We ran ωB97M-V//ωB97X-D3(BJ) on an intermediate on the gas-phase ligand-exchange pathway IrF₆ + Al(N(CH₃)₂)3 -> Ir(N(CH₃)₂)F₅ + Al(N(CH₃)₂)2F (quartet, whose only reacting bonds are the old Al-N and the new Al-F) (remark: not checked against measurements; spin-contaminated; strong spin-orbit coupling is left out) and found that its relative enthalpy at 298 K (vs. separated reactants) is -468.4 kJ mol⁻¹.
We ran RPBE//r²SCAN+rVV10 on the etch reaction ZrF4(s) + 2 PEt3(g) → ZrF4(PEt3)2(g) of ZrF₄ in its bulk form (space group C2/c) (remark: only r2SCAN+rVV10 has a lab check's verdict) and found that its ΔE_rxn per atom removed (overall reaction) is -0.23 eV.
We ran HSE06 on r²SCAN+rVV10 geometries on wurtzite Al0.67Sc0.33N with As on 8.33% of the anion sites (stress-free, one quasi-random Al32Sc16N44As4 cell) (remark: this method missed its lab check) and found that its calculated electronic band gap (counting any defect levels) is 2.7 eV.
We ran DFT-r2SCAN on the Arᵢ defect in rutile germania (at the global minimum of its migration energy profile) (remark: not checked against measurements) and found that its lowest principal elastic dipole moment at charge 0 (positive sign: defect expands the lattice) is 17.1 eV, its median of the three elastic dipole tensor eigenvalues for the defect with charge 0 (positive when the crystal tends to expand) is 37.3 eV and its elastic dipole tensor, max. principal value (q = 0, > 0 for expansion) is 37.3 eV.